First-principles data

Task: estimate the r²SCAN+U result for Ce2O3 [P-3m1] (at 300 K).
Answer: ω at 50% κph accumulation (100 nm grains) 88 1/cm and ω at 90% κph accumulation (100 nm grains) 312 1/cm

Q: What does r²SCAN+rVV10 give for ZnGaAlTe4 [I-4] (at 300 K)?
A: The ω at 50% κph accumulation (100 nm grains) is 43 1/cm and the ω at 90% κph accumulation (100 nm grains) is 77 1/cm.

Q: What does DFT (r2SCAN) give for BaWO4 [P21/c] (at 300 K)?
A: The ω at 50% κph accumulation (100 nm grains) is 45 1/cm and the ω at 90% κph accumulation (100 nm grains) is 339 1/cm.

Task: estimate the r²SCAN+rVV10 result for Tl2CdSnS4 [I-42m, #121] (temp. 300 K).
Answer: ω at 50% κph accumulation (100 nm grains) 81 1/cm and ω at 90% κph accumulation (100 nm grains) 144 1/cm

Task: estimate the DFT (r2SCAN) result for orthorhombic lanthanum borate (temp. 600 K).
Answer: ω at 50% κph accumulation (100 nm grains) 77 1/cm and ω at 90% κph accumulation (100 nm grains) 262 1/cm

Q: What does DFT (r2SCAN) give for AgMgPt2O6 [Cmmm] (at 300 K)?
A: The ω at 50% κph accumulation (100 nm grains) is 109 1/cm and the ω at 90% κph accumulation (100 nm grains) is 253 1/cm.

Task: estimate the DFT (r2SCAN) result for La4Si2O7S3 [I41/amd, #141] (temp. 300 K).
Answer: ω at 50% κph accumulation (100 nm grains) 52 1/cm and ω at 90% κph accumulation (100 nm grains) 181 1/cm

Q: What does DFT (r2SCAN) give for MgMnIn4S8 [R3m, #160] (temp. 600 K)?
A: The ω at 50% κph accumulation (100 nm grains) is 42 1/cm and the ω at 90% κph accumulation (100 nm grains) is 102 1/cm.